First-principles data

A neutral scandium-on-germanium antisite defect (Sc_Ge) in Sc₂Ge₂Te₅ (P3̄m1, no. 164) (vs. pure elements, 36 atoms/cell) was studied in DFT-LDA (remark: doubtful: it includes the strain energy of another functional's geometry), where its formation energy equals -2.12 eV. Within DFT (r2SCAN), a neutral molybdenum-site vacancy (V_Mo) (site 2 of 3) in MoZrN₂ (P6̄, no. 174) (vs. pure elements, 36 atoms/cell) (remark: doubtful: it includes the strain energy of another functional's geometry) is found to have a formation energy of 4.50 eV. A neutral oxygen-site vacancy (V_O) (next to 1 Mn) in Ruddlesden-Popper MnSr₂O₄ (vs. pure elements, 28 atoms/cell) was studied in WC (remark: doubtful: it includes the strain energy of another functional's geometry), where its formation energy equals 4.01 eV. A neutral carbon-site vacancy (V_C) in NbHfC₂ (R3̄m, no. 166) (vs. pure elements, 28 atoms/cell) was studied in MACE-MPA-0 (machine-learned potential), where its formation energy equals 0.81 eV. A neutral C interstitial in alpha-Zr (P63/mmc) (36-atom cell, from the pure elements) was studied in rSCAN (remark: doubtful: it includes the strain energy of another functional's geometry), where its formation energy equals -1.80 eV. A neutral zinc-site vacancy (V_Zn) (site 2 of 3) in Zn₅CdO₆ (Pmm2, no. 25) (vs. pure elements, 24 atoms/cell) was studied in DFT (PBE), where its formation energy equals 5.30 eV. Within MACE-MPA-0+D3(BJ) (machine-learned potential), a neutral yttrium-site vacancy (V_Y) (site 2 of 2) in AlY₂Sc₂N₅ (R3m, no. 160) (vs. pure elements, 30 atoms/cell) is found to have a formation energy of 7.03 eV. A neutral O vacancy (site 1 of 2) in Mg2GeSiO6 (R3) (40-atom cell, from the pure elements) was studied in revPBE (remark: doubtful: it includes the strain energy of another functional's geometry), where its formation energy equals 4.32 eV. Within DFT (PBEsol), a neutral Si vacancy (next to 4 Ni) in CoNi3Si8 (Cmmm) (24-atom cell, from the pure elements) (remark: doubtful: it includes the strain energy of another functional's geometry) is found to have a formation energy of 1.75 eV. A neutral O vacancy (site 3 of 4) in TaNbP2O10 (P4mm) (28-atom cell, from the pure elements) was studied in DFT (PBEsol) (remark: doubtful: it includes the strain energy of another functional's geometry), where its formation energy equals 6.87 eV. Within DFT (PBE), a neutral phosphorus-site vacancy (V_P) (site 2 of 3) in Nb₆AsP₅ (C2, no. 5) (vs. pure elements, 36 atoms/cell) (remark: doubtful) is found to have a formation energy of 4.13 eV. Within r2SCAN+D4, a neutral O vacancy in spinel MgIn2O4 (Fd-3m) (28-atom cell, from the pure elements) is found to have a formation energy of 4.92 eV. A neutral manganese-site vacancy (V_Mn) in Fe₃Mn (P4/mmm, no. 123) (Mn-rich environment, 32 atoms per supercell) was studied in DFT (PBEsol), where its formation energy equals 2.29 eV. Within LAK, a neutral aluminum-on-gallium antisite defect (Al_Ga) in ordered Ga₀.₅Al₀.₅N (P3m1, no. 156) (biaxially strained by +0.5% in the (0001) plane, supercell of 36 atoms, pure-element chemical potentials) (remark: doubtful: it includes the strain energy of another functional's geometry) is found to have a formation energy of -1.91 eV. A neutral monovacancy (V_Li) (site 1 of 2) in 9R Li (vs. pure elements, 48 atoms/cell) was studied in MACE-MPA-0 (machine-learned potential), where its formation energy equals 0.59 eV. A neutral germanium-on-silicon antisite defect (Ge_Si) in ordered Ge₀.₅Si₀.₅O₂ (P2₁/c, no. 14) (vs. pure elements, 36 atoms/cell) was studied in DFT (PBEsol) (remark: doubtful), where its formation energy equals 2.98 eV.